Calculated properties

Compound; Symmetry; System; Functional; Remark; Result
Ge(100)-(2×1), with one F on each dimer atom; -; "etch step (*Ge)GeF3 + HF(g) → *GeH + GeF4(g) (HF breaking the last Ge-Ge back bond; once the site has reacted with 2 F2), 1.28 nm² cell"; HSE06-D3(BJ)//r2SCAN+rVV10 with a ωB97M-V cluster correction; not checked against measurements; adsorption energy before reaction (negative if bound) -0.57 eV
non-crystalline In-Ga oxide of metal composition In:Ga = 2:1; -; "O atom (bonded to 4 In; 3.72 Å from the defect) at interstitial H (charge -1; as a hydroxyl; nearest metals Ga at 2.4 Å, In at 2.6 Å, Ga at 2.8 Å, In at 3.0 Å and In at 3.1 Å)"; LAK on r2SCAN geometries; "such values missed their lab check; a learned potential made the glass; metals trap two of the electrons, and in HSE06 such forms are almost never as stable as charge +1"; quadrupole coupling C_Q of ¹⁷O -2.06 MHz
the reaction HfCp(NH)Cl2* → HfCp(NH)Cl* + Cl* on Hf/N-terminated HfN(100); -; -; rev-vdW-DF2; this method puts whole depositions too far uphill; reaction energy (each species adsorbed separately) -0.18 eV
elementary step HCOOH* → COOH* + H* on C₂H₅-covered Ru(101̄5) with 5.9 preadsorbed C₂H₅ per nm²; -; slab area 1.35 × 10⁻¹⁴ cm² per cell; harmonic transition-state theory on rev-vdW-DF2; "this method missed its lab check on clean surfaces' barriers; the layer rearranges into a lower form than its reference; the layer rearranges into a higher form than its reference, and a lower one may exist; the layer has a lower arrangement that the search missed; the search may have missed a lower arrangement of the layer"; log10 of the backward rate constant in s⁻¹ (300 °C, per site at unit coverages) 0.5
single H trapped at an O vacancy in amorphous Sn–Zn–O with an Sn:Zn cation ratio of 1:1; -; -; HSE06 (relaxed in HSE06); "a learned potential made the glass; not checked against measurements; only 4 of 12 sites gave a value"; standard deviation over sites of the lowest single-hop barrier (charge +1, H moves among the metals) 0.46 eV
amorphous In-Zn oxide (In:Zn = 5:1); -; "In atom (bonded to 6 O; 3.70 Å from the defect) at interstitial H (charge -1; as H on metal; nearest metals In at 1.8 Å, In at 2.1 Å, In at 2.8 Å, In at 3.1 Å and In at 3.2 Å)"; HSE06 on r2SCAN geometries; "such values missed their lab check, which had only other elements; a learned potential made the glass; usually not the lowest form at this charge; the sign means little, as η is near 1"; quadrupole coupling C_Q of ¹¹⁵In -211 MHz
clean θ-TaN(0001) slab terminated in Ta; -; ordered monolayer of the carboxylic acid C19H38O2 (R-COOH → RCOO* + ½ H2, R = octadecyl), 2-molecule cell, 5.38 molecules/nm²; optB88-vdW on rev-vdW-DF2 geometries; "not checked against measurements; the uncoated surface has a lower, rebuilt form; a carboxylate has bent over, and binds through its carbon too"; reaction energy per molecule (from the uncoated surface and the gas, negative if favourable) -4.95 eV
β-Si₃N₄(0001) with surface densities of 6.0 nm⁻² for NH₂ and 6.0 nm⁻² for NH; -; "band of the symmetric Si-C stretch of CH3 bonded to Si (mixed with the symmetric Si-N stretch of NH bonded to two Si; 2 modes per cell) at the reacting site after the step N-H* + SiMe3(NMe2) → N-SiMe2(NMe2)* + CH4, computational cell 1.5 nm² in area"; rev-vdW-DF2; "not checked against measurements; the product may have lower forms"; infrared intensity (per cell, field normal to the surface) 3.9 km/mol
amorphous indium gallium zinc oxide with an atomic ratio of In:Ga:Zn = 1:3:6; -; "Zn atom (bonded to 5 O; to 4 O without the defect; 3.43 Å from the defect) at an O vacancy with one H 4.0 Å away (charge -1; as H on metal; the missing O was bonded to 2 Ga and 2 Zn; the metals nearest to the vacant site are Ga at 1.3 Å, Zn at 1.8 Å, Zn at 2.0 Å, Zn at 3.1 Å and Ga at 3.6 Å)"; DFT-r2SCAN; "not checked against measurements; a learned potential made the glass; metals trap two of the electrons, and in HSE06 such forms are almost never as stable as charge +1; includes a lasting rearrangement of the glass; without the cell's charged background, about 0.2 eV higher per unit of positive charge; with the core hole its sign may differ"; "initial-state Zn 1s binding-energy shift (relative to its element's mean in the defect-free film) 0.01 eV; initial-state Zn 1s binding-energy shift (relative to the same atom without the defect) -0.30 eV"
amorphous In-Ga-Zn oxide (In:Ga:Zn = 2:1:1); -; "In atom (neighbours O at 2.08, 2.13, 2.32, 2.37 and 2.49 Å; H at 1.77 Å; nearest metal In at 3.27 Å; 1.77 Å from the defect) at an O vacancy with one H 2.6 Å away (charge -1; as H on metal; the missing O was bonded to 3 In; the metals nearest to the vacant site are In at 1.7 Å, In at 1.8 Å, In at 2.3 Å, In at 3.1 Å and Ga at 3.4 Å)"; LAK ΔSCF on r2SCAN geometries; "not checked against measurements; a learned potential made the glass; it may ionize in a larger cell; metals trap two of the electrons, and in HSE06 such forms are almost never as stable as charge +1; without the cell's charged background, about 0.2 eV higher per unit of positive charge"; core-level In 3d binding-energy shift (relative to its element's mean in the defect-free film) -0.15 eV
corundum (Al₂O₃); -; Zr dopant on an Al site complexed with a La dopant on an Al site, charge +2, spin 1/2, about C1 symmetry, nucleus: Al with 6 O at 1.77 to 2.24 Å, 2.24 Å from the atom with the most spin; PBEsol on HSE06 geometries; -; "quadrupole coupling eQVzz/h of ²⁷Al -8.10 MHz; net spin on the atom (in its Voronoi cell) -0.002 electrons"
thermal ALD of Pt on Pt(111) from Pt(MeCp)(CH3)3, then O2, then CH3OH; -; doses: 10 Pa for 2 s then 100 Pa for 10 s then 100 Pa for 10 s, with 5 s purges; a mean-field microkinetic model on rev-vdW-DF2 (worse than guessing on published processes); "this model missed its lab check; depends on steps whose barriers are unknown; the model has no sink for the precursor's carbon, so any that stays limits growth; self-limited growth, with solid C favoured"; net Pt growth per cycle (200 °C) 0.49 atoms/nm²
initially clean W(110) with 3.5 O atoms added per nm²; -; recoil ejection of WO from the surface, kick along the outward normal to the group WO as a whole with ligands that it shared with its neighbours, which has 10 W-W and 2 O-W bonds to the surface and whose W lies 1.15 Å below the highest atom, 0.85 nm² cell at 0 K; DFT-r2SCAN; this method missed its lab check on differences between elements' cohesive energies; frozen-atom removal energy (to take neutral WO far away with every atom frozen) 13.06 eV
the reaction cyclo[C(CH3)(NCH3)N(CH3)SiH2]* → cyclo[C(CH3)(NCH3)N(CH3)SiH]* + H* on Ni/Si-terminated NiSi(010) (axes b < a < c); -; -; harmonic transition-state theory on optB88-vdW//rev-vdW-DF2; "the same calculation in rev-vdW-DF2 missed its lab check on barriers; no saddle, as the path falls straight to the products"; log10 of the backward rate constant in s⁻¹ (300 °C, per site at unit coverages) 7.6
bixbyite In2O3; Ia-3; N on O's site next to Ti on In's site, charge +2, C1 symmetry, local vibrational mode: the highest of 2, mainly a stretch of O-N; HSE06 at r2SCAN's lattice; its lab check passed, but had no case like this; harmonic wavenumber 869 cm-1
bare GaN(10-10); -; "surface N atom (bonded to 3 Ga, and to C of the adsorbate; 0.3 Å below the adsorbate-free surface's top heavy atom) beside intact adsorbed CO2, coverage 1.01 per nm²"; PBEsol ΔSCF on r2SCAN+rVV10 geometries; its lab check passed, but had no case like this; "core-level N 1s binding energy (from the vacuum level of the adsorbate-free surface, calibrated to one measured line) 402.92 eV; core-level N 1s binding-energy shift (relative to the substrate's own line) 0.84 eV"
H abstraction from N₂H₄* forming NH₂NH* and H* on Ir(211) functionalized with 1.6 acac per nm²; -; 1.82 nm² cell, acac: acetylacetonate; r2SCAN+rVV10//rev-vdW-DF2; "the same calculation in rev-vdW-DF2 missed its lab check on clean surfaces' barriers; the layer has a lower arrangement that the search missed; the layer rearranges into a lower form than its reference; the search may have missed a lower arrangement of the layer; any barrier to entering the layer is left out"; energy of the transition state relative to the gas-phase reactant -1.54 eV
BN; F4̄3m, no. 216; C dopant on a B site complexed with a C dopant on a B site, 0 charge state, C_2v configuration; DFT-r2SCAN; -; "mean distance from C to 3 N neighbours (for the other of the defect's two C) 1.472 Å; mean distance from C to 3 N neighbours (for one of the defect's two C) 1.472 Å; net spin moment 0 μB"
V_Ga near the interface of Al₂SiO₅ with the (0001) face of GaN; -; 4.1 Å into the GaN from interface 2 (N-face (0001̄) GaN against Al₂SiO₅), site bonded to 4 N; HISS; "one site in one model; a nearby site is lower; a lower state of another sort isn't counted; the same calculation in HSE06 missed its lab check"; transition level above valence band of GaN (-2/-3) 2.73 eV
Si2N2O; -; recoiling N atom, sinoite structure, axes c < b < a, bonded to 3 Si, 200-atom cell at 0 K, kicked about 3° off [001], 63° from pointing at a bonded neighbour, on a line that passes 0.2 Å from the N atom 4.8 Å ahead, one trajectory after a recoil of 61.6 eV; r2SCAN molecular dynamics; -; "number of vacant N sites left 0.00; number of vacant O sites left 1; number of vacant Si sites left 0.00; number of atoms left out of place (interstitial, shifted or on another element's site) 2; number of atoms that took a like atom's site 2; final distance of the struck atom from its site 3.1 Å"
Mo₂C; Pbcn, no. 60; vanadium dopant on a Mo site, Δμi ≤ 0 and vacancy E_f ≥ 0 as the only bounds on the rich limits, no limits from other compounds; optB86b-vdW on r2SCAN geometries; not checked against measurements; "solution energy (Mo-rich, V from bulk V) -0.65 eV; solution energy (C-rich, V from bulk V) -0.93 eV"
NH-terminated TiN(111) (1 ML of NH on the sites of the next N layer); -; "Mg atom (in C5H5Mg; bonded to 5 C, and to 3 N of the surface) of the adsorbed product of the step N-H* + MgCp2 → N-Mg(C5H5)* + CpH, 1.08 nm⁻² coverage"; PBEsol ΔSCF on r2SCAN+rVV10 geometries; "its lab check passed, but had no case like this; an idealized termination; its calibration, in a metal, may not carry over; the product may have lower forms"; core-level Mg 2p3/2 binding energy (from the Fermi level, calibrated to one measured line) 50.20 eV
shorted MIM capacitor with a wurtzite Al₀.₆₇Sc₀.₃₃N(0001) dielectric and Nb(111) electrodes; -; 8 cation planes thick, ordered alloy with zigzag chains of the rarer cation, bcc Nb strained to fit the film, abrupt single-domain model, at the interface that the polarization points toward; r2SCAN+rVV10; "not checked against measurements; the electrode is strained by up to 5.3%"; "areal density of contacts from the film's Sc to the electrode's Nb 15.7 per nm²; shortest length of contacts from the film's Sc to the electrode's Nb 2.80 Å; mean length of contacts from the film's Sc to the electrode's Nb 3.45 Å"
rhombohedral perovskite LaAlO₃; -; Ge dopant on a La site; DFT-HSE06; -; "distance from the Ge atom to its nearest neighbour, O (charge +1) 1.85 Å; displacement of the Ge atom from the lattice site (charge +1) 1.12 Å; distance from the Ge atom to its nearest neighbour, O (charge -1) 2.04 Å; displacement of the Ge atom from the lattice site (charge -1) 0.57 Å"
Ti₂N; P4₂/mnm, no. 136; migration of the I interstitial, along the fastest direction [001], p(I2) = 1 bar, assuming a dilute solution and no compound formation; r2SCAN+rVV10 + harmonic transition-state theory on rescaled r2SCAN geometries and vibrations; "not checked against measurements; the lowest interstitial has a host atom off its site, which may take a high barrier to reach; in the undisturbed crystal it would dissolve less, bind to vacancies more strongly and perhaps move faster; the small cell strains the interstitial, raising its energy; the small cell strains the saddle, raising its energy; one saddle of the network is mostly a move of host atoms, with an assumed prefactor; reaching this path from the most stable site may cost more"; "log10 of the permeability in atoms/(m s) (100 °C) -80.2; log10 of the permeability in atoms/(m s) (400 °C) -37.1; log10 of the permeability in atoms/(m s) (800 °C) -17.1"
amorphous indium gallium zinc oxide with an atomic ratio of In:Ga:Zn = 3:1:2; -; "O atom (bonded to 2 In and 2 Zn; 3.84 Å from the defect) at interstitial H (charge +1; as a hydroxyl; nearest metals In at 2.5 Å, Ga at 2.5 Å, In at 2.6 Å, In at 2.7 Å and Zn at 2.8 Å)"; HSE06 on r2SCAN geometries; "such values missed their lab check; a learned potential made the glass"; quadrupole coupling C_Q of ¹⁷O -2.37 MHz
non-crystalline In-Ga oxide of metal composition In:Ga = 1:2; -; "O atom (bonded to 1 In and 2 Ga; 3.02 Å from the defect) at interstitial H (charge +1; as a hydroxyl; nearest metals Ga at 2.3 Å, Ga at 2.5 Å, Ga at 2.6 Å, In at 2.8 Å and In at 2.9 Å)"; DFT-r2SCAN; "such values missed their lab check; a learned potential made the glass"; "quadrupole coupling C_Q of ¹⁷O 3.79 MHz; field-gradient asymmetry η 0.34"
dissociation of Ni(CH₂CHCH₂)₂* into Ni(CH₂CHCH₂)* and CH₂CHCH₂* on the Si-terminated NiSi₂(111) slab precovered by N(CH₃)₂ at 2.6 per nm²; -; slab area 1.15 × 10⁻¹⁴ cm² per cell; harmonic transition-state theory on RPBE//rev-vdW-DF2; "may be too fast, as any rise to the separated fragments isn't counted; the reactant is unbound in this method, so this means little"; "log10 of the forward rate constant in s⁻¹ (200 °C) 10.4; log10 of the forward rate constant in s⁻¹ (300 °C) 10.9; log10 of the forward rate constant in s⁻¹ (400 °C) 11.3"
interstitial Ir in amorphous Ta₃N₅; -; mean over the most stable site of each cell; PBEsol on r2SCAN geometries; "not checked against measurements; a learned potential made the glass; charge or spin leaves the guest in some cells; this method may prefer other sites; a charge between them is left out, as it didn't stay on the guest"; transition level above valence band (+1/-1) 1.20 eV
amorphous indium gallium zinc oxide with an atomic ratio of In:Ga:Zn = 1:1:4; -; O atom (neighbours Ga at 1.88 Å (which has 4 O), Zn at 1.95 Å (4 O), In at 2.16 Å (6 O)), non-defective cell, melt-quench realization 6, spectrum broadened by 1 eV, photon energies calibrated using the experimental ZnO peak; LAK with a full core hole on r2SCAN geometries; "not checked against measurements; a learned potential made the glass"; "peak cross-section of the O K-edge absorption (1st of 2 peaks) 1.06 Mb; peak cross-section of the O K-edge absorption (2nd of 2 peaks) 0.69 Mb"
amorphous indium gallium zinc oxide with an atomic ratio of In:Ga:Zn = 2:3:1; -; "O atom (bonded to 1 In, 1 Ga and 1 Zn; 2.88 Å from the defect) at an O vacancy holding two H (charge +2; as one H on metal and a hydroxyl; the missing O was bonded to 1 In and 2 Ga; nearest metals Ga at 1.9 Å, In at 2.1 Å, Ga at 2.5 Å, In at 3.1 Å and Ga at 3.5 Å)"; DFT-r2SCAN; "such values missed their lab check; a learned potential made the glass"; "quadrupole coupling C_Q of ¹⁷O 4.40 MHz; field-gradient asymmetry η 0.19"
the aqueous cleavage of the Si-O bond of Si(OH)3-OH by water (helped by NH4⁺); -; 3 further explicit waters, etchant at 1 mol/L, associative path; r2SCAN-D4/SMD//B3LYP-D4; "this method missed its lab check; the change with temperature is unreliable"; log10 of the Eyring rate per bond in s⁻¹ (80 °C, 1 mol/L of etchant) -0.2